Task: estimate the DFT-r2SCAN result for Mg₂Rh₃O₈ (space group C2/m).
Answer: rms displacement along one axis at 0 K (Mg) 0.052 Å, rms displacement along one axis at 0 K (Rh) 0.031 Å and rms displacement along one axis at 0 K (O) 0.054 Å

Task: estimate the DFT-r2SCAN result for Ca₃FeN₃ (space group P6₃/m).
Answer: mean phonon frequency 302 cm-1, Debye temperature of the mean phonon frequency 579 K, widest phonon gap 100 cm-1, zero point energy 56.1 meV/atom and isochoric specific heat at 298 K 0.659 J/(g K)